TASK run on O on N's site with added H near the interface of pseudomorphic Al0.25Ga0.75N on GaN(0001), Al₀.₂₅Ga₀.₇₅N/GaN interface 1, gallium-polar (0001) orientation of the GaN, 4.2 Å into the GaN (remark: one site in one model; the passivant doesn't stay bonded at the defect; the same calculation in HSE06 missed its lab check) finished: (+2/0) charge transition level above the VBM of GaN = 1.92 eV
HISS run on interstitial H atom near the interface of HfO₂ with GaN(0001), 1.3 Å into amorphous HfO₂ from interface 1, Ga face (0001) of GaN against HfO₂, bonded to 1 O at charge +1 and to 2 Hf at charge -1 (remark: one site in one model; a metastable level in HSE06; includes a wider rearrangement of the stack; the H stays a proton, with its electrons on the stack's own atoms; not converged with the cell's size; the same calculation in HSE06 missed its lab check) finished: (0/-1) charge transition level above the VBM of GaN = 2.23 eV
TASK run on V_Ga near the interface of SiO₂ on polar GaN surfaces, 0.6 Å inside GaN from its Ga-polar (0001) interface with SiO₂ (interface 1), bonded to 3 N and 1 O (remark: one site in one model; a nearby site is lower; a lower state of another sort isn't counted; includes a wider rearrangement of the stack; the same calculation in HSE06 missed its lab check) finished: (-2/-3) charge transition level above the VBM of GaN = 2.34 eV
TASK run on an N dangling bond (backed by three Ga) near the interface of Si3N4 on GaN(1-100), 0.8 Å into the GaN from interface 1 (remark: one site in one model; the carrier is trapped on other atoms nearby; the same calculation in HSE06 failed its lab check on Si and SiC) finished: (+1/0) charge transition level above the VBM of GaN = 0.43 eV, (0/-1) charge transition level above the VBM of GaN = 1.23 eV